Computed values

| Formula | Method | Result |
|---|---|---|
| H\|Si1Ge1\|Cl at −1.5% strain with 20×10¹² electrons per cm² | DFT (r2SCAN) | Stark shift of the gap -77 meV; capacitance-equivalent thickness 1.62 nm |
| H\|Ge1Si2\|H at −1% strain with 15×10¹² electrons per cm² | Quantum ESPRESSO (PBE, charged gate) | Stark shift of the gap 88 meV |
| F\|Ge3\|Br at −0.7% strain with 8×10¹² holes per cm² | Our DFT code (LDA, rigid bands) | Stark shift of the gap -30 meV |
| CN\|Ge3\|H at +1% strain with 6×10¹² electrons per cm² | VASP (PBE, rigid bands) | Stark shift of the gap 8 meV; gate voltage -3.03 V; capacitance-equivalent thickness 2.24 nm |